With HSE06 on r2SCAN geometries, we obtain for an O atom (bonded to 3 In and 1 Ga; 2.61 Å from the defect) at interstitial H (charge -1; as a hydroxyl; nearest metals Ga at 2.2 Å, In at 2.6 Å, In at 2.6 Å, Zn at 2.9 Å and In at 3.4 Å) in a-InGaZnO4 obtained at a quenching rate of 270 K ps⁻¹ (remark: such values missed their lab check; a learned potential made the glass; it may ionize in a larger cell; metals trap two of the electrons, and in HSE06 such forms are almost never as stable as charge +1) a ¹⁷O QCC (C_Q) of -1.81 MHz.